{"formula": "GaN(0001) with 0.75 ML OH and 0.25 ML H2O on the top-layer Ga atoms", "case": "band of the O-H stretch of hydrogen-bonded OH2 bonded to Ga (the highest in wavenumber of 5 such; one mode per cell), slab model with a cell area of 1.0 nm²", "xc": "r²SCAN+rVV10", "remark": "not checked against measurements; the slab has an unscreened polarization field", "IR intensity per cell from the dynamic dipole normal to the surface [km/mol]": 2.7}
{"formula": "the aqueous oxidation of the Ge-H bond of Ge(GeH3)2F-H (a cluster model of germanium) by peracetic acid", "case": "3 further explicit waters, etchant at 1 mol/L, multistep oxidation", "xc": "ωB97M-V/SMD//B3LYP-D4", "remark": "this method missed its lab check", "Gibbs free energy of the reactant complex relative to the separated reactants at 25 °C [kJ mol⁻¹]": 23.8, "free energy of the adduct intermediate relative to the isolated reactants at 25 °C [kJ mol⁻¹]": 22.0, "Gibbs energy ΔG of the post-reactive complex relative to the reactants at infinite separation (25 °C) [kJ mol⁻¹]": -364.4}
{"formula": "[CrO2Cl2(OH)]− in water", "case": "trigonal bipyramidal, spin multiplicity 1", "xc": "B3LYP-D4/C-PCM with 12 explicit outer waters", "remark": "a species often fell apart among outer waters", "Cr–Cl bond length (avg.) [angstrom]": 2.391, "average Cr=O bond length [angstrom]": 1.571, "d_avg(Cr–OH) [angstrom]": 1.771, "number of solute–H···OH₂ hydrogen bonds to the outer waters": 1, "total number of HBs accepted from the outer solvating waters": 4}
{"formula": "amorphous oxide with a metal composition of In:Ga:Zn = 3:1:2", "case": "In atom (bonded to 5 O; 3.83 Å from the defect) at an O vacancy (charge 0; the missing O was bonded to 3 In and 1 Zn; nearest metals Zn at 1.5 Å, In at 2.0 Å, In at 2.4 Å, In at 2.7 Å and In at 3.4 Å)", "xc": "LAK on r²SCAN geometries", "remark": "such values missed their lab check, which had only other elements; a learned potential made the glass; includes a lasting rearrangement of the glass", "¹¹⁵In quadrupole coupling C_Q (eQV_zz/h) [MHz]": -172}
{"formula": "the reaction SiH(CH3)2* → Si(CH3)2* + H* on Ir(111)", "xc": "harmonic transition-state theory on rev-vdW-DF2", "remark": "this method missed its lab check on barriers; no saddle was found on the path", "log10 of the forward rate coefficient in s⁻¹ at 200 °C": 13.0, "log10 of the forward rate coefficient in s⁻¹ at 300 °C": 13.1, "log10 of the forward rate coefficient in s⁻¹ at 400 °C": 13.1, "log10 k_b (s⁻¹ per site, unit coverages) at 300 °C": 3.0}
{"formula": "a-InZnO (In:Zn = 1:3)", "case": "81 O atoms, pristine, quenched model 1", "xc": "r²SCAN with semicore states", "remark": "such values missed their lab check; a learned potential made the glass", "mean absolute C_Q(¹⁷O) (all sites) [MHz]": 2.57, "mean oxygen-17 quadrupolar coupling magnitude C_Q for the 7 atoms with 3 metal nearest neighbours [MHz]": 3.73, "mean oxygen-17 quadrupolar coupling magnitude C_Q for the 73 atoms with 4 metal nearest neighbours [MHz]": 2.47}
{"formula": "the gas-phase ligand exchange SiH3N(CH3)2 + Al(CH3)3 → SiH3CH3 + Al(N(CH3)2)(CH3)2", "xc": "PW6B95-D3(BJ)//ωB97X-D3(BJ)", "remark": "not checked against measurements", "enthalpy of activation at 298 K (singlet pathway, from separated reactants) [kJ mol⁻¹]": 0.9}
{"formula": "zinc-blende Ge0.5Si0.5", "case": "S at the Ge position", "xc": "G0W0@r²SCAN + r²SCAN relaxation energies", "remark": "not converged with the cell's size; not checked against measurements", "(+2/+1) charge transition level above the VBM [eV]": 0.41, "(+1/0) charge transition level above the VBM [eV]": 0.84}
{"formula": "SiH4 adsorbed on bare zinc-blende ZnS(110)", "case": "coverage 0.82 per nm², intact", "xc": "r²SCAN+rVV10", "net Bader charge of the adsorbate [e]": 0.03, "change in vacuum level on adsorption [eV]": -0.29}
{"formula": "gas-phase reaction GeF4(AsH3) → GeF4 + AsH3", "xc": "PBE0-D3(BJ)", "remark": "a ligand is only loosely held", "reactant Ge-As distance to the leaving group [angstrom]": 3.521, "sum of Wiberg-Mayer bond orders to the leaving ligand": 0.07, "QTAIM charge of the leaving ligand in the reactant [e]": 0.05, "ΔE_elec for dissociation into unrelaxed fragments [kJ mol⁻¹]": 15}
{"formula": "antipolar Pbca-Hf0.5Zr0.5O2 with 6.25% of the host cations replaced by calcium and 3.12% of the oxygen sites left vacant to compensate", "case": "zero stress, one Hf15Zr15Ca2O62 special quasirandom structure (SQS)", "xc": "DFT (PBEsol)", "remark": "not checked against measurements", "minimum pseudocubic lattice parameter [angstrom]": 5.007, "intermediate pseudocubic lattice parameter [angstrom]": 5.098, "long-axis lattice parameter of the pseudocubic cell [angstrom]": 5.249}
{"formula": "dissociation of adsorbed CHCHCHC into adsorbed CCHCHC and H on the Al/Ni-terminated NiAl(110) surface", "xc": "optB88-vdW//rev-vdW-DF2", "remark": "not checked against measurements", "reaction energy with each species adsorbed separately [eV]": 0.40}
{"formula": "the gas-phase reaction Al(CH3)BrCl → AlCl + CH3Br", "xc": "ωB97M(2)//PBE0-D3(BJ)", "remark": "not checked against measurements", "ΔH_r(T = 298 K) [kJ mol⁻¹]": 276.6}
{"formula": "single Pb atom on free-standing ML 1H-WSe2 with one empty Se column", "xc": "HSE06+rVV10 on r²SCAN+rVV10 geometries", "remark": "the same calculation in r2SCAN+rVV10 missed its lab check", "E_b at the lowest-energy site, relative to the free atom (positive = bound) [eV]": 3.01, "saddle-point energy for passing through, measured from the free-atom limit [eV]": 0.30, "energy at the most stable site relative to an adatom on the pristine sheet [eV]": -2.06, "ΔE_TS for passing through the sheet (ref. adatom on pristine sheet) [eV]": 1.25}
{"formula": "bare monoclinic ZrO2(-111)", "case": "etch step *Zr + *OH + HCl(g) → *Zr-Cl + H2O(g) (HCl turning OH into H2O; once the site has reacted with 1 HCl), 1.33 nm² cell", "xc": "ωB97M-V//r²SCAN+rVV10", "remark": "not checked against measurements; other bonds change too", "max_(i<j) (E_j − E_i) along the reaction path, including desorption [eV]": 0.55}
{"formula": "bare RuAl (110) substrate", "case": "O atom (in Cl3MoO; bonded to Mo, and to Al of the surface) of reacted MoOCl4 (split into Cl3MoO (on Al and Ru) and Cl (on Al and Ru)), coverage 1.00 × 10¹⁴ cm⁻²", "xc": "RPBE ΔSCF on r²SCAN+rVV10 geometries", "remark": "its lab check passed, but had no case like this; other products may be lower", "O 1s core-level binding energy relative to E_F (calibrated against one experimental peak) [eV]": 530.00}
{"formula": "bare W(110) surface", "case": "reaction Hf(NMe2)4 → C8H23HfN4* + H* (by C-H scission; Hf(NMe2)4 = tetrakis(dimethylamido)hafnium) at a full inhibitor layer of trimethoxy(propyl)silane (bound by Si(nPr)(OMe)3 → SiC5H13O2* + CH2O* + ½ H2; 2.0 per nm²), less one molecule per cell,, 1.48 nm² periodic slab model", "xc": "r²SCAN+rVV10", "remark": "not checked against measurements; the reference layer relaxed to a lower form", "apparent activation energy relative to the separated reactants [eV]": -1.58, "E_TS − E_IS, with the adsorbed state as initial state (IS) [eV]": 0.39, "inhibitor-induced shift in transition-state energy (inhibited minus uninhibited surface, each at its best site) [eV]": 2.04, "reaction energy from the separated reactants to the adsorbed products [eV]": -3.08}
{"formula": "β-silicon nitride", "case": "Tc at the Si position, most stable geometry for each charge state", "xc": "hybrid DFT (HSE06)", "remark": "not checked against measurements", "(+1/0) charge transition level above the VBM [eV]": 1.68, "pressure dependence of the (+1/0) level above E_V, d(E_T − E_V)/dP [meV/GPa]": 6, "pressure coefficient of the (+1/0) transition level relative to the conduction band, as depth below the CBM [meV/GPa]": 8}
{"formula": "I substituting for one Sc atom at a depth of 2.6 Å in Al/Sc-terminated Al3Sc(111)", "case": "relaxed I position: off-site", "xc": "RPBE on rescaled rev-vdW-DF2 geometries", "remark": "the same calculation in rev-vdW-DF2 missed its lab check on pure metals; metastable, as a structure with a displaced host atom lies lower", "substitutional formation energy E_f (μ_I from gaseous HI minus 1/2 H2, μ_Sc from bulk solid Sc) [eV]": 3.73, "seg. energy (ref. like site at depth 4.9 Å, negative favors this site) [eV]": -1.82}
{"formula": "a-GaZnO (Ga:Zn = 1:1)", "case": "Zn atom (bonded to 4 O at 1.98 to 2.09 Å), pristine, quenched model 1", "xc": "HSE06 on r²SCAN geometries", "remark": "such values missed their lab check; a learned potential made the glass", "QCC C_Q for Zn-67 [MHz]": 7.3}
{"formula": "O_i defect in amorphous In-Ga oxide, cation ratio In:Ga = 1:5", "case": "charge state q = -1, O with Ga neighbors at 1.92 Å, 2.00 Å and 2.06 Å", "xc": "DFT (r2SCAN)", "remark": "a learned potential made the glass", "Bader charge on that O atom [e]": -1.07}
{"formula": "the reaction Mo(C6H6)2* → Mo(cyclo[CCHCHCHCHCH])(C6H6)* + H* on Si-terminated Mo3Si(110)", "xc": "rev-vdW-DF2", "remark": "this method missed its lab check; the barrier may be too low, as DFT didn't follow the whole path", "activation energy from the adsorbed reactant [eV]": 0.62, "transition-state energy referenced to the vapor-phase reactant [eV]": -0.36}
{"formula": "the gas-phase dissociative ionization e⁻ + Si(nPr)Cl3 → Si(nPr)Cl2 + Cl⁺ + 2 e⁻", "xc": "CCSD(T)//ωB97X-D3(BJ)", "remark": "not checked against measurements", "thermodynamic energy threshold E_thr at 0 K [eV]": 17.70}
{"formula": "W5Si3 (pentatungsten trisilicide)", "sg": "#140", "case": "native Si interstitial", "xc": "r²SCAN + transition-state theory with r²SCAN vibrations", "remark": "this method missed its lab check on diffusion in compounds; the barrier is too low for transition-state theory", "log10(D_defect,c / cm² s⁻¹) at 300 °C": -3.8}
{"formula": "an O vacancy holding one H in amorphous In-Zn oxide (In:Zn = 1:1)", "case": "mean over 3 sites with 3 In + 1 Zn around the site", "xc": "hybrid DFT (HSE06)", "remark": "a learned potential made the glass; not checked against measurements", "reaction energy per H for filling the vacancy from H2 gas (negative = favorable), charge state +2 when empty and +1 when filled, Fermi level at the CBM [eV]": -0.13}
{"formula": "t-HfO2:Sc (P42/nmc) with 6.25% Sc on the cation sublattice and 1.56% charge-compensating V_O on the O sublattice", "case": "in-plane lattice fixed to the polar phase's (111) plane at +2% biaxial strain, most stable orientation of this phase, one Hf30Sc2O63 special quasirandom structure", "xc": "DFT (PBEsol)", "remark": "the same calculation in r2SCAN+rVV10 missed its lab check; the tetragonal cell is distorted, and is tetragonal only on average", "direction-averaged clamped-strain static permittivity": 31.1, "static ε_zz at fixed strain, z along the film normal and the fourfold axis at about 55° to z": 26.0, "lowest eigenvalue of the clamped static dielectric tensor": 19.4, "second-largest principal static permittivity at constant strain": 30.3, "highest principal component of the static clamped-strain permittivity": 43.6}
{"formula": "Si (silicon)", "sg": "#227", "case": "periodically ordered alloy containing 1 B_Si per 8 Si lattice sites, Si7B (P-43m), uncharged cell, stretched in the [111] direction with all other strains free to relax", "xc": "DFT (r2SCAN)", "strain perpendicular to both the pulling direction and [1-10] at 1% axial extension [%]": -0.3, "strain perpendicular to both the pulling direction and [1-10] at 2.5% axial extension [%]": -0.6, "strain perpendicular to both the pulling direction and [1-10] at 5% axial extension [%]": -1.3, "strain perpendicular to both the pulling direction and [1-10] at 7.5% axial extension [%]": -1.8, "strain perpendicular to both the pulling direction and [1-10] at 10% axial extension [%]": -2.1, "strain perpendicular to both the pulling direction and [1-10] at 12.5% axial extension [%]": -2.4}
{"formula": "L11 PtCu", "sg": "R-3m", "case": "r2SCAN structure", "xc": "hybrid DFT (HSE06)", "ballistic-limit conductance per cross-sectional area, current crossing the (0001) plane [×10¹⁵ S/m²]": 0.484, "ballistic-limit conductance per cross-sectional area, current crossing the (10-10) plane [×10¹⁵ S/m²]": 0.982, "ballistic-limit conductance per cross-sectional area, current crossing the (11-20) plane [×10¹⁵ S/m²]": 1.02, "ballistic-limit conductance per cross-sectional area, current crossing the (10-11) plane [×10¹⁵ S/m²]": 0.984}
{"formula": "TiF2 (titanium difluoride)", "sg": "#225", "xc": "RPBE//rev-vdW-DF2", "remark": "open d shells are described poorly without a U; only collinear orders in a small cell were searched", "net moment m per formula unit [Bohr magnetons]": 2, "highest magnetic moment on any atom [Bohr magnetons]": 1.83}
{"formula": "perovskite GdAlO3", "case": "stress-free, space group Pnma, pseudocubic axes a ≤ b ≤ c, single domain at 0 K and fixed strain", "xc": "DFT (LDA)", "remark": "not checked against measurements", "c-axis relative permittivity between −1 and +1 MV/cm": 17.0, "ΔP_c at 1 MV/cm [μC/cm2]": 1.42, "stored energy density U under an electric field of 1 MV/cm along c [J/cm³]": 0.71}
{"formula": "wurtzite AlN with Ca on 8.33% of the cation sites and Zr on 8.33% of the cation sites", "case": "(0001) film at 0% biaxial strain, one quasi-random Al40Ca4Zr4N48 cell, single domain", "xc": "r²SCAN+rVV10", "remark": "not checked against measurements", "stiffness tensor element c11 [GPa]": 327, "stiffness tensor element c12 [GPa]": 139, "stiffness tensor element c13 [GPa]": 117, "stiffness tensor element c33 [GPa]": 288, "stiffness tensor element c44 [GPa]": 99}
{"formula": "CuCl2 (001)", "case": "reaction Cu(OCH3)* + Cl* → Cu vacancy + CuCl(OCH3)(g) at a top Cu atom (originally bonded to 4 Cl), in-plane supercell area: 1.67 nm2", "xc": "rev-vdW-DF2//r²SCAN+rVV10", "remark": "not checked against measurements; a lower magnetic state may exist; its electronic state is in doubt", "desorption energy (E_des) of the etch product [eV]": 3.03}